First-principles data

the P21/c monoclinic phase of ZrO2 with Mn dopants at 6.25% of cation sites and charge-neutralizing O vacancies at 3.12% of sites (fully relaxed, single Zr30Mn2O62 SQS) was studied in r²SCAN (remark: not checked against measurements), where its theoretical band gap (counting any defect levels) equals 2.3 eV.

Within HSE06 on r²SCAN+rVV10 geometries, wurtzite-type Al0.75Sc0.25N with lanthanum substituted on 8.33% of the cation sites ((0001) film, in-plane biaxial strain -3%, a single quasi-random Al32Sc12La4N48 configuration) (remark: this method missed its lab check) is found to have a theoretical band gap (counting any defect levels) of 3.8 eV.

Within HSE06, wz-AlN:Mg,Ta with 25% Mg and 12.5% Ta as percentages of all cation sites (fully relaxed, single Al30Mg12Ta6N48 SQS) (remark: this method missed its lab check) is found to have a theoretical band gap (counting any defect levels) of 2.8 eV.

the polar Pca2₁ phase of ZrO2 with 6.25 cat.% Y and compensating vacancies on 1.56% of O sites ((111) film, in-plane biaxial strain -2%, a single quasi-random Zr30Y2O63 configuration) was studied in HSE06 on r²SCAN+rVV10 geometries (remark: not checked against measurements), where its theoretical band gap (counting any defect levels) equals 4.8 eV.

cation-codoped polar orthorhombic Hf0.5Zr0.5O2 containing In (6.25% of cation sites) and Ta (6.25% of cation sites) (zero stress, single Hf14Zr14In2Ta2O64 SQS, lowest-energy unconstrained switching path found, 32 f.u. reversed) was studied in HSE06 on r²SCAN+rVV10 geometries, where its theoretical band gap (at the transition state) equals 5.3 eV.

Within HSE06, tetragonal (P42/nmc) ZrO2 with Mn on 3.12% of the cation sites and compensating vacancies on 1.56% of the O sites (stress-free, one quasi-random Zr31MnO63 cell) (remark: not checked against measurements) is found to have a theoretical band gap (counting any defect levels) of 4.3 eV.

Within PBEsol, antipolar o-HfO2 (Pbca) with 3.12% Sr cation substitution compensated by 1.56% vacancies on the O sublattice (polar-phase (111) in-plane lattice, ε∥ = +3%, this phase in its lowest-energy epitaxial orientation, single quasirandom Hf31SrO63 supercell) (remark: not checked against measurements) is found to have a theoretical band gap (counting any defect levels) of 4.1 eV.

Within HSE06, wurtzite-type Al0.75Sc0.25N with boron substituted on 12.5% of the cation sites (fully relaxed, single Al30Sc12B6N48 SQS) (remark: this method missed its lab check) is found to have a theoretical band gap (counting any defect levels) of 3.3 eV.

Within HSE06 on r²SCAN+rVV10 geometries, GaN:Gd (33.3 cat%), layered hexagonal structure with the layers fixed flat (fully relaxed, single Ga32Gd16N48 SQS) (remark: this method missed its lab check; 4f levels left out) is found to have a theoretical band gap (counting any defect levels) of 2.2 eV.

P42/nmc-phase ZrO2 whose cation sites are 18.8% Bi and whose O sites are 4.69% vacant, the vacancies compensating the dopant (fully relaxed, single Zr26Bi6O61 SQS) was studied in r²SCAN+rVV10 (remark: not checked against measurements), where its theoretical band gap (counting any defect levels) equals 3.3 eV.

Within HSE06 on r²SCAN+rVV10 geometries, AbA-BcB-AbA-stacked 3-layer WSe2 (stacking listed bottom to top, anions in uppercase) (remark: not checked against measurements) is found to have a theoretical band gap of 1.8 eV.

Within HSE06, the P21/c monoclinic phase of Hf0.5Zr0.5O2 with Mg dopants at 6.25% of cation sites and charge-neutralizing O vacancies at 3.12% of sites (fully relaxed, single Hf15Zr15Mg2O62 SQS) (remark: not checked against measurements) is found to have a theoretical band gap (counting any defect levels) of 5.3 eV.

a parallel bilayer of Bi2Se3 on InSe in AbbA CaBcA stacking (sites labeled bottom to top, uppercase for anions and lowercase for cations, strained to the same lattice parameter) was studied in rev-vdW-DF2 (remark: not checked against measurements), where its theoretical band gap equals 0.7 eV.

Within HSE06 on r²SCAN+rVV10 geometries, an (100)-oriented 180° domain boundary in polar orthorhombic HfO2, space group Pca2_1 (with the tetragonal pattern reversed and the polar layers in register) (remark: not checked against measurements) is found to have a theoretical band gap (of a single domain, on the supercell's k-mesh) of 6.1 eV, a theoretical band gap (with the walls, on the supercell's k-mesh) of 5.9 eV, a valence band maximum relative to that of a single domain of 0.20 eV and a conduction-band edge shift relative to a single domain of -0.04 eV.

Within r²SCAN, antipolar o-ZrO2 (Pbca) with 9.38% Pb cation substitution compensated by 4.69% vacancies on the O sublattice (fully relaxed, single Zr29Pb3O61 SQS) (remark: not checked against measurements) is found to have a theoretical band gap (counting any defect levels) of 3.2 eV.

Within HSE06 on r²SCAN+rVV10 geometries, antipolar o-HfO2 (Pbca) with 3.12% Ca cation substitution compensated by 1.56% vacancies on the O sublattice (polar-phase (001) in-plane lattice, ε∥ = -3%, this phase in its lowest-energy epitaxial orientation, single quasirandom Hf31CaO63 supercell) (remark: not checked against measurements) is found to have a theoretical band gap (counting any defect levels) of 5.5 eV.

wurtzite Al0.67Sc0.33N with La on 16.7% of the cation sites (stress-free, one quasi-random Al24Sc16La8N48 cell, lowest unconstrained path found for polarization reversal in 48 formula units) was studied in HSE06 on r²SCAN+rVV10 geometries, where its theoretical band gap (at the transition state) equals 3.3 eV.

Within HSE06 on r²SCAN+rVV10 geometries, P42/nmc-phase Hf0.5Zr0.5O2 whose cation sites are 12.5% In and whose O sites are 3.12% vacant, the vacancies compensating the dopant (fully relaxed, single Hf14Zr14In4O62 SQS) (remark: not checked against measurements) is found to have a theoretical band gap (counting any defect levels) of 4.8 eV.

monoclinic (P21/c) ZrO2 with La on 6.25% of the cation sites and Ta on 6.25% of the cation sites (stress-free, one quasi-random Zr28La2Ta2O64 cell) was studied in HSE06 (remark: not checked against measurements), where its theoretical band gap (counting any defect levels) equals 5.2 eV.

In-substituted GaN in the zinc blende structure, with an In cation site fraction of 33.3% (fully relaxed, single Ga32In16N48 SQS) was studied in HSE06 on r²SCAN+rVV10 geometries (remark: this method missed its lab check), where its theoretical band gap (counting any defect levels) equals 1.9 eV.

Within HSE06, the P21/c monoclinic phase of Hf0.5Zr0.5O2 with La dopants at 6.25% of cation sites and charge-neutralizing O vacancies at 1.56% of sites (fully relaxed, single Hf15Zr15La2O63 SQS) (remark: not checked against measurements) is found to have a theoretical band gap (counting any defect levels) of 5.1 eV.

monoclinic (P21/c) HfO2 with Gd on 12.5% of the cation sites and compensating vacancies on 3.12% of the O sites (stress-free, one quasi-random Hf28Gd4O62 cell) was studied in HSE06 on r²SCAN+rVV10 geometries (remark: not checked against measurements; 4f levels left out), where its theoretical band gap (counting any defect levels) equals 5.3 eV.

Within HSE06 on r²SCAN+rVV10 geometries, the P21/c monoclinic phase of ZrO2 with Er dopants at 6.25% of cation sites and charge-neutralizing O vacancies at 1.56% of sites (fully relaxed, single Zr30Er2O63 SQS) (remark: not checked against measurements; 4f levels left out) is found to have a theoretical band gap (counting any defect levels) of 5.1 eV.

Within r²SCAN, antipolar orthorhombic (Pbca) Hf0.5Zr0.5O2 with Al on 6.25% of the cation sites, Si on 3.12% of the cation sites and compensating vacancies on 1.56% of the O sites (stress-free, one quasi-random Zr15Hf14Al2SiO63 cell) (remark: not checked against measurements) is found to have a theoretical band gap (counting any defect levels) of 4.1 eV.

Within HSE06 on r²SCAN+rVV10 geometries, the polar Pca2₁ phase of ZrO2 with 6.25 cat.% Al and compensating vacancies on 1.56% of O sites ((111)-oriented film at +2% epitaxial strain, biaxial, one Zr30Al2O63 special quasirandom structure, uniform switching through the Pbcm phase, oxygen ions passing through the cation planes) (remark: the polar phase is strongly distorted) is found to have a theoretical band gap (at the transition state) of 5.0 eV.

P-doped m-Hf0.5Zr0.5O2 (space group P21/c), 12.5% P and 3.12% charge-compensating vacancies on the cation sites (fully relaxed, single Zr14Hf13P4O64 SQS) was studied in HSE06 on r²SCAN+rVV10 geometries (remark: not checked against measurements), where its theoretical band gap (counting any defect levels) equals 5.1 eV.

Within HSE06 on r²SCAN+rVV10 geometries, In-substituted wurtzite AlN (16.7% of all cation sites) with neighboring c-plane cation layers filled one by one (Al40In8N48 cell at zero stress, uniform ferroelectric switching through the h-BN-like structure) is found to have a theoretical band gap (at the transition state) of 3.7 eV.

Y,F-codoped polar orthorhombic ZrO2 (Pca2₁) with Y on 6.25% of cation sites and F on 3.12% of anion sites (fully relaxed, single Zr30Y2O62F2 SQS) was studied in HSE06 (remark: not checked against measurements), where its theoretical band gap (counting any defect levels) equals 5.6 eV.

Within r²SCAN, monoclinic (P21/c) HfO2 with La on 12.5% of the cation sites and Mo on 6.25% of the cation sites (stress-free, one quasi-random Hf26La4Mo2O64 cell) (remark: not checked against measurements; the monoclinic phase is strongly distorted) is found to have a theoretical band gap (counting any defect levels) of 2.3 eV.

a 4-layer-thick MoS2 nanosheet with an AbA BcB CaC AcA stacking pattern (stacking listed bottom to top, anions in uppercase) was studied in HSE06 on r²SCAN+rVV10 geometries (remark: not checked against measurements), where its theoretical band gap equals 1.5 eV.

Within HSE06 on r²SCAN+rVV10 geometries, an anatase TiO2 supercell of 16 formula units with 2 Ti replaced by Al and 1 O vacancy (energetically most favorable arrangement found, stress-free cell (P2/m)) (remark: not checked against measurements; its symmetry isn't settled) is found to have a theoretical band gap of 3.9 eV.

Within HSE06 on r²SCAN+rVV10 geometries, (Mg, Si)-codoped GaN in the rocksalt structure (8.33% and 8.33% of cation sites, respectively) (fully relaxed, single Ga40Mg4Si4N48 SQS) (remark: this method missed its lab check) is found to have a theoretical band gap (counting any defect levels) of 2.4 eV.